Simulation summary

cubic Mn (space group Im-3m, #229) by PBEsol => crystal density 8.790 g/cm^3, average nearest-neighbor distance 2.380 Å, lattice constant a 2.748 Å, minimum Mn–neighbor distance d_min 2.380 Å [expt.: Mn (cubic): density 7.47 g/cm³ (293 K)]
CuAlBr4 (space group Cmmm) by PBE+D3(BJ) => ΔEf -0.90 eV/atom